DFT results

r2SCAN+D3(BJ) gives TaS2 (R-3m, #166) (at 1 GPa) a lattice constant a of 3.351 Å, a lattice constant c of 35.34 Å, a density of 7.104 g/cm³, a mean distance to the nearest neighbour of 2.461 Å, a shortest distance from Ta to its first shell of neighbours of 2.460 Å and a longest distance from Ta to its first shell of neighbours of 2.461 Å. Experimentally, TaS2 (delta, R-3m) at ambient pressure has a = 3.34, c = 35.94 Å. Experimentally, TaS2 (phase not stated) at ambient pressure has a density of 6.86 g/cm³.
DFT-PBEsol gives Sc3CuO (P4/mbm) (remark: without LO-TO splitting) a highest zone-center phonon frequency of 469 cm⁻¹.
DFT-r2SCAN predicts that PtRuCu2Al6 (P3m1, #156) has a calculated band gap of 0.00 eV.
PBEsol+DMFT gives V3B4 (Immm, #71) (-3% uniaxial strain along [001]) a largest lasting moment of a d shell in the paramagnet of 0.094 μB, a largest instantaneous moment of a d shell of 1.757 μB and a mass enhancement of the quasiparticles of 1.172.
MACE-MPA-0 (machine-learned potential) gives Cu2AgAsSeS3 (Cm, #8) a bulk modulus of 55 GPa.
OFR2 gives HfZrSi2As2 (P4mm, #99) a density of states within about 0.2 eV of the Fermi level of 0.331 states/eV per atom.
PET-MAD-S 1.6 (machine-learned potential) predicts that NaSnF2Cl (P2_1/m, #11) has a volume of 19.2 Å³ per atom.
HSE06+BSE gives SrPbNb4O12 (P2/m, #10) a binding energy of the lowest direct exciton of 0.542 eV and a refractive index at 589 nm with excitons of 2.408.